Q: What does LC-ωPBE+SOC give for Mg4RbSb3 in P4/mmm?
A: The volume is 31 Å³ per atom.